Calculated properties

[r²SCAN+rVV10] monoclinic K2GeSe4 (space group P2_1/c): aa component of the lattice thermal conductivity tensor at 300 K (BTE with r2SCAN force constants) = 0.40 W/m-K, lattice contribution to the thermal conductivity along b at 300 K (Boltzmann transport, r2SCAN meta-GGA) = 0.47 W/m-K, lattice thermal conductivity κL in the c direction at 300 K from the phonon BTE with the r2SCAN functional = 0.50 W/m-K, phonon mean free path at 50% cumulative lattice thermal conductivity at 300 K (BTE, r2SCAN) = 12.9 nm, direction-averaged phonon thermal conductivity of the isotopically pure crystal at 300 K from the Boltzmann transport equation with r2SCAN = 0.46 W/m-K, four-phonon scattering rate of heat-carrying phonons normalized to their total rate at 300 K (Boltzmann equation, r2SCAN functional) = 16.4 %
[r²SCAN] monoclinic Tm4B6O15 (space group C2/c) (remark: 4f moments left out): magnetization M = 0.0 μB/atom